Computed values

Task: estimate the WC result for RuAsP in P2/m (remark: doubtful: it includes the strain energy of another functional's geometry).
Answer: ΔEf -0.50 eV/atom

Task: estimate the LDA result for the Cr-Ga compound Cr4Ga in I4/m (remark: doubtful: it includes the strain energy of another functional's geometry).
Answer: ΔEf -0.01 eV/atom

Q: What does RPA@r²SCAN give for AlNbCN in P-6m2?
A: The ΔEf is -0.65 eV/atom.

Task: estimate the r2SCAN result for Mg3Hg3Se5Te in P3m1.
Answer: ΔEf -0.80 eV/atom

Q: What does PBEsol give for ordered PbMgS0.5Se1.5 in P4mm?
A: The ΔEf is -0.85 eV/atom.

Q: What does RPA@r²SCAN give for the Sc-Co-Cu-Sn compound ScCoCuSn in F-43m?
A: The ΔEf is -0.34 eV/atom.

Task: estimate the MS-PBEl result for the Fe-Nb-Ga compound FeNb2Ga2 in P4/mbm.
Answer: ΔEf -0.25 eV/atom

Q: What does SevenNet-0 (machine-learned potential) give for the lanthanum scandium ruthenium oxide LaScRu2O6 in R3 (remark: doubtful: it relaxed to a cell whose proportions differ from the given one's by over 8%)?
A: The ΔEf is -2.08 eV/atom.